Computed values

PET-MAD-S 1.6 (machine-learned potential) gives Mg2Cd2S2TeSe (P4/mmm) an E_mix (ref. MgCdSSe and MgCdSTe, both P4/mmm) of 18.10 meV per atom.